## RbMgH2F (space group P4/mmm), +2.25% uniaxial strain along [110]
r2SCAN+D4+SOC results
volume: 13.7 Å³ per atom